First-principles data

TaVGe (Imma, No. 74) was studied in DFT-PBEsol, where its atomic volume equals 14.7 A^3/atom.

Within DFT (r2SCAN), ordered PbSnSeTe$_{0.5}$S$_{0.5}$ (Cm, No. 8) (under uniaxial strain of +0.8% in the [010] direction) (remark: without LO-TO splitting) is found to have a maximum zone-center phonon frequency (no LO-TO splitting) of 179 1/cm.

Within PET-MAD-S 1.6+D3(BJ) (machine-learned potential), LaAlSe$_2$ (P2$_1$/m, No. 11) is found to have a formation energy from the elements of -1.54 eV/atom.

CoGaF$_6$ (R-3, No. 148) was studied in DFT (r2SCAN), where its atomic volume equals 11.6 A^3/atom.

Hf$_2$N$_2$Se (P6$_3$/mmc, No. 194) (+1.5% equibiaxial strain in (0001)) was studied in PET-OMat-S (machine-learned potential), where its atomic volume equals 15.3 A^3/atom.

Within DFT (LDA), MnNbPt$_2$ (P4/mmm, No. 123) is found to have an atomic volume of 14.3 A^3/atom.

Within WC, SrCaRuH$_6$ (F-43m, No. 216) (remark: doubtful) is found to have a harmonic mean of the directional hole effective masses of 8.731 m0.

Within hybrid DFT (HSE06), RbGaGeBr$_5$Cl (P1, No. 1) is found to have a calculated energy gap of 3.00 eV.

Ga6AlP3Sb4 (R3m) (on the lattice of Ga6AlP3As4) was studied in DFT (LDA), where its density of states within about 0.4 eV of the Fermi energy equals 0.067 states/eV per atom.

Within DFT-PBEsol, ordered In$_{0.4}$Al$_{0.6}$P$_{0.4}$Sb$_{0.6}$ (R3m, No. 160) is found to have a modulus of rigidity (Hill average) of 27.73 GPa, a Young's modulus (Voigt–Reuss–Hill average) of 71.56 GPa, an elastic stiffness coefficient c$_{11}$ of 96.71 GPa, an elastic stiffness coefficient c$_{12}$ of 39.27 GPa, an elastic stiffness coefficient c$_{13}$ of 32.31 GPa and an elastic stiffness coefficient c$_{33}$ of 110.9 GPa.

Within hybrid DFT (HSE06), Al$_4$NPAs$_2$ (P-42m, No. 111) (remark: without LO-TO splitting) is found to have a maximum zone-center phonon frequency (no LO-TO splitting) of 511 1/cm.

Within DFT-PBEsol, HfSn$_2$PtS$_8$ (C2/m, No. 12) (remark: doubtful) is found to have an average high-frequency dielectric constant of 9.174 and a zero-frequency electronic refractive index (directional average) of 3.029.

NaGaSTe (P-3m1, No. 164) (keeping the InGaSTe lattice) was studied in rVV10, where its calculated energy gap equals 0.00 eV.

Within PET-OMAD-S (machine-learned potential), MgAl$_2$O$_4$ (magnesium aluminum oxide) (Cmcm, No. 63) (+2.25% [100] uniaxial strain, lateral dimensions fixed) is found to have a strain energy E$_s$ of 6.054 meV/atom and a longitudinal stress in uniaxial tension (+) or compression (−) of 9.790 GPa.

ordered YHf$_{0.5}$Ti$_{1.5}$Ir$_2$ (C222, No. 21) (under uniaxial strain of -1.6% in the [100] direction) was studied in DFT (r2SCAN), where its longest center-to-vertex distance in the Hf coordination polyhedron equals 2.611 angstrom and its ⟨ε$_⊥$⟩ equals 0.555 %.

Ti$_2$W$_2$Ru (I4/mmm, No. 139) was studied in PET-OMat-S (machine-learned potential), where its modulus of rigidity (Hill average) equals 89.39 GPa, its Young's modulus (Voigt–Reuss–Hill average) equals 235.1 GPa, its elastic stiffness coefficient c$_{11}$ equals 353.6 GPa, its elastic stiffness coefficient c$_{12}$ equals 139.3 GPa, its elastic stiffness coefficient c$_{13}$ equals 139.2 GPa and its elastic stiffness coefficient c$_{33}$ equals 361.0 GPa.

Within DFT (r2SCAN), Ca$_3$Hg$_2$Ga (P4/mmm, No. 123) is found to have a formation energy from the elements of -0.56 eV/atom.

Ru$_2$Pt$_3$ (R-3m, No. 166) (+0.8% equibiaxial strain in (0001)) was studied in DFT-PBEsol, where its atomic volume equals 14.5 A^3/atom.

Lu$_2$Al$_2$GaN$_5$ (R-3m, No. 166) (under uniaxial strain of -1.2% in the [1-100] direction) was studied in PBE0, where its calculated energy gap equals 2.84 eV.

Within PET-OMat-S (machine-learned potential), Co$_6$ZnGaPb$_4$ (P6/mmm, No. 191) is found to have a lowest zone-center optical phonon frequency (negative if imaginary) of 53.59 1/cm.

Within r²SCAN-L, CaPd$_2$PSb (I4mm, No. 107) is found to have an atomic volume of 19.9 A^3/atom.

Within DFT (LDA), Mg$_3$BN$_3$ (magnesium boron nitride) (P6$_3$/mmc, No. 194) is found to have a lowest zone-center optical phonon frequency (negative if imaginary) of 46.99 1/cm, an average high-frequency dielectric constant of 4.153 and a zero-frequency electronic refractive index (directional average) of 2.038.

Within DD-r²SCANH, K3RbGe2As4 (Cm) (-2% uniaxial strain along [100]) is found to have a calculated energy gap of 1.99 eV.

BaScAu$_2$ (P4/mmm, No. 123) was studied in PET-OMat-S (machine-learned potential) (remark: without LO-TO splitting), where its maximum zone-center phonon frequency (no LO-TO splitting) equals 161 1/cm.

B19 MoPt was studied in MACE-MPA-0 (machine-learned potential), where its atomic volume equals 15.2 A^3/atom.

Hf$_2$TiS$_4$Se$_2$ (P3m1, No. 156) (keeping the Hf$_2$SnS$_4$Se$_2$ lattice) was studied in DFT (LDA), where its calculated energy gap equals 0.25 eV.

Within OFR2, WPt$_5$ (P-62m, No. 189) (under uniaxial strain of +2% in the [1-100] direction) is found to have an atomic volume of 15.2 A^3/atom.

Within SevenNet-l3i5 (machine-learned potential), FePdP (P4/nmm, No. 129) is found to have a lowest zone-center optical phonon frequency (negative if imaginary) of 97.55 1/cm.

ordered Sc$_{0.5}$In$_{0.25}$Al$_{0.25}$N (Pm, No. 6) (+2% [010] uniaxial strain, lateral dimensions fixed) was studied in DFT (r2SCAN), where its ε(0) equals 12.7.

PdPt (R-3m, No. 166) was studied in DFT-PBEsol, where its lowest zone-center optical phonon frequency (negative if imaginary) equals 59.24 1/cm.

ordered Mg$_{0.25}$Cd$_{0.25}$Zn$_{0.5}$S (Amm2, No. 38) was studied in DFT-PBEsol, where its incompressibility equals 68 GPa.

Pd$_2$Ag$_2$Zn (I4/mmm, No. 139) was studied in DFT-PBEsol, where its incompressibility equals 149 GPa.